Computed values

Crystal; Symmetry; Case; Method; Result
Y5Pd4In; P4/mmm; Ca substituting for Y (14-fold site), 1 in 20; GGA-PBEsol; density of states within about 0.4 eV of the Fermi energy 0.649 states/eV per atom
Sr4PtAg; No. 123; substitutional Hg on the Ag site, 1/4 substitution; HSE; density of states within about 0.4 eV of the Fermi energy 0.574 states/eV per atom
CaLa5Au6; No. 12; -; r2SCAN+SOC; density of states within about 0.4 eV of the Fermi energy 0.737 states/eV per atom
Hf2Nb2TiC5; No. 160; substitutional Ta on the Ti site, 1/4 substitution; HSE; density of states within about 0.4 eV of the Fermi energy 0.231 states/eV per atom
YAuBi2; No. 123; neutral vacant Au site, 32 atoms per supercell; vdW-DF-cx; density of states within about 0.4 eV of the Fermi energy 0.477 states/eV per atom
NiSi (nickel monosilicide); No. 59; substitutional Au on the Si site, 1/16 substitution; optB88-vdW; density of states within about 0.4 eV of the Fermi energy 0.234 states/eV per atom
Ta2Se; No. 129; substitutional B on the Se site, 1/8 substitution; HSE12s; density of states within about 0.4 eV of the Fermi energy 0.353 states/eV per atom
La6PtZn5; No. 12; -; SOGGA11; density of states within about 0.4 eV of the Fermi energy 0.855 states/eV per atom
double perovskite Ba2CdReO6; -; -; GGA-PBEsol; "density of states within about 0.4 eV of the Fermi energy 0.441 states/eV per atom; degree of spin polarisation around E_F 49.67 %; largest local spin magnetic moment μ_spin 0.483 μB"
Ti4NbNi3Ge4; No. 6; -; AM05; density of states within about 0.4 eV of the Fermi energy 0.721 states/eV per atom
LiNbO3-type LiReO3; -; neutral Li on the Re site, 40 atoms per supercell; HSE; density of states within about 0.4 eV of the Fermi energy 0.237 states/eV per atom
TaMoSi; P-62m; Re substituting for Mo, 1 in 9; HSE; density of states within about 0.4 eV of the Fermi energy 0.222 states/eV per atom
Rb2AgBr3Cl; No. 38; -; HSE; density of states within about 0.4 eV of the Fermi energy 0.325 states/eV per atom
NbMo4; No. 87; substitutional Zr on the Nb site, 1/5 substitution; r2SCAN+rVV10; density of states within about 0.4 eV of the Fermi energy 0.516 states/eV per atom
ordered Hf0.75Zr0.25C; No. 123; -; r²SCAN; density of states within about 0.4 eV of the Fermi energy 0.126 states/eV per atom
LiBa3Ru2O9; P-3m1; neutral Ba vacancy (site 2 of 2), 30-atom cell; mBEEF; density of states within about 0.4 eV of the Fermi energy 0.651 states/eV per atom